First-principles data

crystal, space group, case, method, remark, result
beta-Ga2O3, C2/m, "Cu on Ga's site, charge +1, spin 3/2, on the Ga site with 6 O at a mean 2.00 Å, about Cs symmetry, nucleus: Cu with 6 O at 1.94 to 2.03 Å, part of the defect and with the most spin", DD-PBE0 on HSE06 geometries, not checked against measurements, copper-63 quadrupolar coupling constant -13.5 MHz
alpha-quartz silica, -, "Cu substituting for Si, charge -1, spin 1, about C2 symmetry, nucleus: Cu with 4 O at 1.81 to 1.82 Å, part of the defect and with the most spin", HSE06 hybrid DFT, not checked against measurements, copper-63 quadrupolar coupling constant -62.3 MHz; asymmetry of the EFG tensor 0.57
wurtzite ZnO, P63mc, "Cu on Zn's site next to N on O's site, charge 0, spin 1, about C1 symmetry, nucleus: Cu with 1 N at 1.82 Å and 3 O at 1.98 to 2.02 Å, part of the defect and with the most spin", DD-PBE0 on HSE06 geometries, not checked against measurements, copper-63 quadrupolar coupling constant -113 MHz
monoclinic zirconia, -, "Cu substituting for Zr, charge +1, spin 1, about C1 symmetry, nucleus: Cu with 4 O at 1.80 to 1.84 Å, part of the defect, 1.84 Å from the atom with the most spin", DD-PBE0 on HSE06 geometries, "not checked against measurements; a lower, rearranged state exists", copper-63 quadrupolar coupling constant 92.4 MHz